Simulation summary

YSmO2Br2 (Imma, #74), -1% biaxial strain in the (001) plane; rVV10; longest Sm–X distance (X = first-shell neighbor) 2.311 Å